Calculated properties

Q: What does r2SCAN+SOC give for a neutral V-on-Al antisite (next to 6 Al, 3 V and 3 W) in V3WAl2C2 in P3m1 (32-atom cell)?
A: The density of states within about 0.4 eV of the Fermi energy is 0.555 states/eV per atom.

Task: estimate the r2SCAN+SOC result for a neutral native tin interstitial in cubic Ag1 Au1 Sn1 in F-43m (supercell of 24 atoms).
Answer: density of states within about 0.4 eV of the Fermi energy 0.333 states/eV per atom